Simulation summary

A Ga atom (bonded to 4 O; 2.38 Å from the defect) at an O vacancy holding two H (charge +2; as one H on metal and a hydroxyl; the missing O was bonded to 1 Ga and 2 Zn; nearest metals Ga at 2.1 Å, Zn at 2.2 Å, Zn at 2.5 Å, Zn at 3.3 Å and Ga at 3.9 Å) in low-density non-crystalline InGaZnO₄ (mass density 5.53 g/cm³) was studied in r2SCAN (remark: not checked against measurements; a learned potential made the glass; without the cell's charged background, about 0.2 eV higher per unit of positive charge; with the core hole its sign may differ), where its initial-state gallium 1s core-electron binding energy minus its mean value in the film without defects equals 0.56 eV and its initial-state chemical shift of the Ga 1s XPS binding energy from the same atom's defect-free value equals 0.61 eV.